First-principles data

| Formula | Symmetry | Case | Functional | Remark | Work function [eV] | expt. |
|---|---|---|---|---|---|---|
| Ca3Au | Pnma | (010) surface, 9.7 Å film | r2SCAN | - | 2.68 | - |
| NbP | I41md | (110) slab, d_slab = 3.5 Å | r2SCAN | - | 4.25 | - |
| Cd3Sc | - | film, in (0001) orientation,, about 7 Å thick, with magnesium in place of the outermost cadmium | PBEsol | - | 3.90 | - |
| Si3CGe2 | P3m1 | (11-20) slab, d_slab = 7.3 Å | PBEsol | - | 4.70 | - |
| Mg2CeLa | Fm-3m | (110) surface, 5.4 Å film | PBEsol | - | 3.46 | - |
| Al5NiPt2Ru2 | P4mm | (110) slab, d_slab = 4.4 Å | r2SCAN | - | 4.86 | - |
| Heusler SnCo2Zr | Fm-3m | (110) slab, d_slab = 8.8 Å | r2SCAN+rVV10 | doubtful | 4.13 | - |
| RuIr | P-6m2 | (11-20) surface, 9.6 Å film | rVV10 | - | 5.01 | - |
| FeSe | - | film, in (10-10) orientation,, about 10 Å thick, with tellurium in place of the outermost selenium | PBEsol | - | 4.61 | - |
| NiAs-type PtBi | P63/mmc | (11-20) surface, 8.7 Å film | r2SCAN | - | 4.32 | - |
| C49 TiSi2 | - | (001) slab, d_slab = 7.1 Å | LDA | - | 4.67 | TiSi2 (Fddd): work function 3.95 eV |
| MoCrCN | P3m1 | (11-20) slab, d_slab = 4.2 Å | PBE | doubtful | 4.33 | - |
| HfCo2Si2 | I4/mmm | (100) slab, d_slab = 5.5 Å | PBE | - | 4.59 | - |
| Al2Ti | - | film, in (010) orientation,, film thickness ~12 Å | PBE | - | 4.26 | - |
| Ga3AsBi2 | Imm2 | (010) surface, 6.5 Å film | PBE+D4 | - | 4.34 | - |
| ZnMn | Pm-3m | (110) slab, d_slab = 6.2 Å | PBEsol | - | 4.76 | - |